Computed values

We ran DFT-PBEsol on graphene-supported Al_4 cluster (most stable structure located, not reacted with the substrate) (remark: the same calculation in r2SCAN+rVV10 missed its lab check) and found that its energy gain per atom on clustering of isolated adatoms (positive if clustering is favourable) is 0.52 eV, its binding energy of one atom to the rest of the adsorbed cluster, relative to an isolated adatom (positive if bound) is 1.10 eV, its energy per atom relative to the bulk metal is 2.02 eV, its average binding energy per atom of the supported cluster, free-atom reference (positive = bound) is 1.79 eV and its binding energy relative to separate adsorbed clusters of 2 and 2 atoms (positive if bound) is 1.96 eV.
When Ag_4/F-TiN(111) (full F layer on the next N sites) (most stable structure located, not reacted with the substrate) is calculated with RPBE (remark: the same calculation in r2SCAN+rVV10 missed its lab check; a larger cell may hold a lower, longer shape; a cluster changed between flat and heaped in this method; an idealized termination; the flat form isn't level), the energy gain per atom on clustering of isolated adatoms (positive if clustering is favourable) is 0.98 eV, the binding energy of one atom to the rest of the adsorbed cluster, relative to an isolated adatom (positive if bound) is 1.53 eV, the energy per atom relative to the bulk metal is 1.02 eV, the average binding energy per atom of the supported cluster, free-atom reference (positive = bound) is 0.99 eV and the binding energy relative to separate adsorbed clusters of 2 and 2 atoms (positive if bound) is 0.79 eV.
We ran RPBE on adsorbed Pd cluster of size n = 5 on W(110) (most stable structure located, not reacted with the substrate) (remark: the same calculation in r2SCAN+rVV10 missed its lab check) and found that its energy gain per atom on clustering of isolated adatoms (positive if clustering is favourable) is 0.04 eV, its binding energy of one atom to the rest of the adsorbed cluster, relative to an isolated adatom (positive if bound) is 0.08 eV, its average binding energy per atom of the supported cluster, free-atom reference (positive = bound) is 4.02 eV and its binding energy relative to separate adsorbed clusters of 3 and 2 atoms (positive if bound) is 0.13 eV.
We ran rev-vdW-DF2 on a 3-atom Ru cluster on bare monoclinic HfO2(-111) (lowest form found, unreacted with the surface) (remark: the same calculation in r2SCAN+rVV10 missed its lab check; rests on an intact structure that is metastable against reacting with the surface; the flat form isn't level) and found that its energy gain per atom on clustering of isolated adatoms (positive if clustering is favourable) is 1.18 eV and its binding energy of one atom to the rest of the adsorbed cluster, relative to an isolated adatom (positive if bound) is 1.95 eV.
We ran r²SCAN+rVV10 on adsorbed Cu cluster of size n = 6 on Co(0001) (most stable structure located, not reacted with the substrate) (remark: this method missed its lab check) and found that its energy gain per atom on clustering of isolated adatoms (positive if clustering is favourable) is 0.37 eV, its binding energy of one atom to the rest of the adsorbed cluster, relative to an isolated adatom (positive if bound) is 0.56 eV, its energy per atom relative to the bulk metal is 0.39 eV, its average binding energy per atom of the supported cluster, free-atom reference (positive = bound) is 3.75 eV, its binding energy relative to separate adsorbed clusters of 4 and 2 atoms (positive if bound) is 0.87 eV and its binding energy relative to separate adsorbed clusters of 3 and 3 atoms (positive if bound) is 0.82 eV.
We ran r²SCAN+rVV10 on adsorbed Pt cluster of size n = 2 on Mo(110) (most stable structure located, not reacted with the substrate) (remark: this method missed its lab check) and found that its energy gain per atom on clustering of isolated adatoms (positive if clustering is favourable) is 0.03 eV, its binding energy of one atom to the rest of the adsorbed cluster, relative to an isolated adatom (positive if bound) is 0.07 eV, its energy per atom relative to the bulk metal is -0.59 eV and its average binding energy per atom of the supported cluster, free-atom reference (positive = bound) is 6.70 eV.
We ran RPBE on a 4-atom Sn cluster on clean beta-phase Mo2N(001) (most stable structure located, not reacted with the substrate) (remark: the same calculation in r2SCAN+rVV10 missed its lab check) and found that its energy gain per atom on clustering of isolated adatoms (positive if clustering is favourable) is -0.08 eV, its binding energy of one atom to the rest of the adsorbed cluster, relative to an isolated adatom (positive if bound) is 0.01 eV, its average binding energy per atom of the supported cluster, free-atom reference (positive = bound) is 3.43 eV and its binding energy relative to separate adsorbed clusters of 2 and 2 atoms (positive if bound) is 0.72 eV.
When Ag2 cluster adsorbed on clean AlN(10-10) (most stable structure located, not reacted with the substrate) is calculated with DFT-PBEsol (remark: the same calculation in r2SCAN+rVV10 missed its lab check), the energy gain per atom on clustering of isolated adatoms (positive if clustering is favourable) is 0.69 eV, the binding energy of one atom to the rest of the adsorbed cluster, relative to an isolated adatom (positive if bound) is 1.38 eV, the energy per atom relative to the bulk metal is 0.82 eV and the average binding energy per atom of the supported cluster, free-atom reference (positive = bound) is 2.27 eV.
We ran r²SCAN+rVV10 on adsorbed In cluster of size n = 4 on Ta(110) (most stable structure located, not reacted with the substrate) (remark: this method missed its lab check) and found that its energy gain per atom on clustering of isolated adatoms (positive if clustering is favourable) is 0.22 eV, its binding energy of one atom to the rest of the adsorbed cluster, relative to an isolated adatom (positive if bound) is 0.34 eV, its average binding energy per atom of the supported cluster, free-atom reference (positive = bound) is 3.39 eV and its binding energy relative to separate adsorbed clusters of 2 and 2 atoms (positive if bound) is 0.52 eV.
When Ag_6 on Ru(0001)-(2×2)-O (0.25 ML, hcp sites) (most stable structure located, not reacted with the substrate) is calculated with DFT-PBEsol (remark: the same calculation in r2SCAN+rVV10 missed its lab check; a larger cell may hold a lower, longer shape), the energy gain per atom on clustering of isolated adatoms (positive if clustering is favourable) is 0.17 eV, the binding energy of one atom to the rest of the adsorbed cluster, relative to an isolated adatom (positive if bound) is 0.17 eV, the energy per atom relative to the bulk metal is 0.40 eV, the average binding energy per atom of the supported cluster, free-atom reference (positive = bound) is 2.69 eV, the binding energy relative to separate adsorbed clusters of 4 and 2 atoms (positive if bound) is 0.26 eV and the binding energy relative to separate adsorbed clusters of 3 and 3 atoms (positive if bound) is -0.08 eV.
When a 2-atom Ru cluster on bare InP(110) (lowest form found, including any reaction with the surface) is calculated with rev-vdW-DF2 (remark: the same calculation in r2SCAN+rVV10 missed its lab check; an atom lies within the surface; may include a change of the surface itself; it reacts with the surface, and a lower structure may well be missing), the energy gain per atom on clustering of isolated adatoms (positive if clustering is favourable) is 0.89 eV.
When adsorbed Pt cluster of size n = 4 on Ag(111) (most stable structure located, not reacted with the substrate) is calculated with r²SCAN+rVV10 (remark: this method missed its lab check; rests on an intact structure that is metastable against reacting with the surface), the energy gain per atom on clustering of isolated adatoms (positive if clustering is favourable) is 0.72 eV, the binding energy of one atom to the rest of the adsorbed cluster, relative to an isolated adatom (positive if bound) is 1.07 eV, the energy per atom relative to the bulk metal is 1.35 eV, the average binding energy per atom of the supported cluster, free-atom reference (positive = bound) is 4.76 eV and the binding energy relative to separate adsorbed clusters of 2 and 2 atoms (positive if bound) is 1.44 eV.
When a 5-atom Pd cluster on Si(111), with one CH3 on each top Si atom (lowest form found, unreacted with the surface) is calculated with rev-vdW-DF2 (remark: the same calculation in r2SCAN+rVV10 missed its lab check; may include a change of the surface itself; an atom lies within the surface; includes the cost of raising sunken adatoms to the surface; rests on an intact structure that is metastable against reacting with the surface), the energy gain per atom on clustering of isolated adatoms (positive if clustering is favourable) is -0.91 eV and the binding energy of one atom to the rest of the adsorbed cluster, relative to an isolated adatom (positive if bound) is -0.03 eV.
We ran r²SCAN+rVV10 on a 2-atom Al cluster on Pt(111) (lowest form found, unreacted with the surface) (remark: this method missed its lab check; the program warned about an electronic state) and found that its energy gain per atom on clustering of isolated adatoms (positive if clustering is favourable) is -0.06 eV, its binding energy of one atom to the rest of the adsorbed cluster, relative to an isolated adatom (positive if bound) is -0.12 eV, its energy per atom relative to the bulk metal is -1.48 eV and its average binding energy per atom of the supported cluster, free-atom reference (positive = bound) is 5.22 eV.
When Ru_5/SiO2(101) (α-cristobalite, 4.9 NH2 nm⁻²) (most stable structure located, not reacted with the substrate) is calculated with rev-vdW-DF2 (remark: the same calculation in r2SCAN+rVV10 missed its lab check; may include a change of the surface itself; an atom lies within the surface; includes the cost of raising sunken adatoms to the surface; the surface is metastable, as it has a lower form), the energy gain per atom on clustering of isolated adatoms (positive if clustering is favourable) is 1.65 eV and the binding energy of one atom to the rest of the adsorbed cluster, relative to an isolated adatom (positive if bound) is 2.86 eV.
When Ru cluster with 5 atoms on a free-standing MoS2 single layer containing V_S at one in 16 top S sites (most stable structure located, not reacted with the substrate) is calculated with rev-vdW-DF2 (remark: the same calculation in r2SCAN+rVV10 missed its lab check; each separated part has a vacancy of its own), the energy gain per atom on clustering of isolated adatoms (positive if clustering is favourable) is 0.02 eV and the binding energy relative to separate adsorbed clusters of 3 and 2 atoms (positive if bound) is 1.07 eV.
We ran r²SCAN+rVV10 on a cluster of 5 Pt atoms on the clean Ta termination of θ-TaN(0001) (most stable structure located, not reacted with the substrate) (remark: this method missed its lab check; the program warned about an electronic state; the slab's magnetism may be an artefact) and found that its energy gain per atom on clustering of isolated adatoms (positive if clustering is favourable) is 0.01 eV, its binding energy of one atom to the rest of the adsorbed cluster, relative to an isolated adatom (positive if bound) is 0.03 eV, its energy per atom relative to the bulk metal is -1.40 eV, its average binding energy per atom of the supported cluster, free-atom reference (positive = bound) is 7.51 eV and its binding energy relative to separate adsorbed clusters of 3 and 2 atoms (positive if bound) is 0.21 eV.
When 2-atom Ni cluster on the clean buckled-dimer Ge(100)-p(2×2) surface (lowest-energy configuration found, surface reaction allowed) is calculated with r²SCAN+rVV10 (remark: this method missed its lab check; an atom lies within the surface; it reacts with the surface, and a lower structure may well be missing), the energy gain per atom on clustering of isolated adatoms (positive if clustering is favourable) is 0.47 eV, the energy per atom relative to the bulk metal is 0.43 eV and the average binding energy per atom of the supported cluster, free-atom reference (positive = bound) is 4.42 eV.
We ran rev-vdW-DF2 on a 6-atom Mn cluster on monolayer h-BN (lowest form found, unreacted with the surface) (remark: the same calculation in r2SCAN+rVV10 missed its lab check; a cluster changed between flat and heaped in this method) and found that its energy gain per atom on clustering of isolated adatoms (positive if clustering is favourable) is 1.54 eV, its binding energy of one atom to the rest of the adsorbed cluster, relative to an isolated adatom (positive if bound) is 2.58 eV, its average binding energy per atom of the supported cluster, free-atom reference (positive = bound) is 1.70 eV, its binding energy relative to separate adsorbed clusters of 4 and 2 atoms (positive if bound) is 4.69 eV and its binding energy relative to separate adsorbed clusters of 3 and 3 atoms (positive if bound) is 5.16 eV.
When a 6-atom Ag cluster on bare WC(0001), ending in W (lowest form found, unreacted with the surface) is calculated with r²SCAN+rVV10 (remark: this method missed its lab check; a larger cell may hold a lower, longer shape), the energy gain per atom on clustering of isolated adatoms (positive if clustering is favourable) is 0.06 eV, the binding energy of one atom to the rest of the adsorbed cluster, relative to an isolated adatom (positive if bound) is 0.15 eV, the energy per atom relative to the bulk metal is 0.00 eV, the average binding energy per atom of the supported cluster, free-atom reference (positive = bound) is 3.17 eV, the binding energy relative to separate adsorbed clusters of 4 and 2 atoms (positive if bound) is 0.39 eV and the binding energy relative to separate adsorbed clusters of 3 and 3 atoms (positive if bound) is 0.42 eV.
When a 2-atom Ti cluster on hydroxylated α-Al2O3(0001), with 15.3 bridging OH per nm² (lowest form found, including any reaction with the surface) is calculated with DFT-PBEsol (remark: the same calculation in r2SCAN+rVV10 missed its lab check; it reacts with the surface, and a lower structure may well be missing), the energy gain per atom on clustering of isolated adatoms (positive if clustering is favourable) is 2.19 eV, the energy per atom relative to the bulk metal is 2.12 eV and the average binding energy per atom of the supported cluster, free-atom reference (positive = bound) is 3.70 eV.
We ran HSE06+D3(BJ)//r²SCAN+rVV10 on Ag2 cluster adsorbed on clean GaN(10-10) (most stable structure located, not reacted with the substrate) (remark: the same calculation in r2SCAN+rVV10 missed its lab check) and found that its energy gain per atom on clustering of isolated adatoms (positive if clustering is favourable) is 0.53 eV, its binding energy of one atom to the rest of the adsorbed cluster, relative to an isolated adatom (positive if bound) is 1.06 eV and its average binding energy per atom of the supported cluster, free-atom reference (positive = bound) is 2.05 eV.
When Cu6 cluster adsorbed on clean GaAs(110) (most stable structure located, not reacted with the substrate) is calculated with DFT-PBEsol (remark: the same calculation in r2SCAN+rVV10 missed its lab check; an atom lies within the surface; a larger cell may hold a lower, longer shape; rests on an intact structure that is metastable against reacting with the surface), the energy gain per atom on clustering of isolated adatoms (positive if clustering is favourable) is 0.73 eV, the energy per atom relative to the bulk metal is 0.84 eV, the average binding energy per atom of the supported cluster, free-atom reference (positive = bound) is 3.23 eV, the binding energy relative to separate adsorbed clusters of 4 and 2 atoms (positive if bound) is 0.43 eV and the binding energy relative to separate adsorbed clusters of 3 and 3 atoms (positive if bound) is 1.12 eV.
When a 4-atom Ru cluster on bare rutile TiO2(110) (lowest form found, unreacted with the surface) is calculated with r²SCAN+rVV10 (remark: this method missed its lab check; depends on the slab's thickness), the energy gain per atom on clustering of isolated adatoms (positive if clustering is favourable) is 1.55 eV, the binding energy of one atom to the rest of the adsorbed cluster, relative to an isolated adatom (positive if bound) is 2.17 eV, the energy per atom relative to the bulk metal is 2.62 eV, the average binding energy per atom of the supported cluster, free-atom reference (positive = bound) is 4.05 eV and the binding energy relative to separate adsorbed clusters of 2 and 2 atoms (positive if bound) is 1.97 eV.